First-principles data

Within r2SCAN with spin–orbit coupling, aluminium oxide [P-31c, no. 163] is found to have a hole-band spin splitting of 0.00 meV, a spin-splitting coefficient α_VB of 0.00 eV Å, a conduction-band spin splitting Δ_c of 0.00 meV and a spin-splitting parameter α of the conduction band of 0.00 eV Å.
Within r2SCAN with spin–orbit coupling, BrF3Hg2 [C2/m, no. 12] is found to have a hole-band spin splitting of 0.00 meV, a spin-splitting coefficient α_VB of 0.00 eV Å, a conduction-band spin splitting Δ_c of 0.00 meV and a spin-splitting parameter α of the conduction band of 0.00 eV Å.